DFT results

PET-OMat-S (machine-learned potential) gives ZnNiPt2 (Cmmm) a VRH shear modulus G of 70.31 GPa, a polycrystalline Young's modulus (Hill) of 188.0 GPa, a VRH Poisson's ratio of 0.337, a polycrystalline longitudinal elastic wave velocity vl of 4.315 km s⁻¹, a polycrystalline shear wave velocity of 2.140 km s⁻¹ and a Debye temperature (elastic) of 297.4 K.